Simulation summary

Ge4STe3 (R3m) was studied in DFT (PBEsol), where its bulk modulus B equals 45 GPa.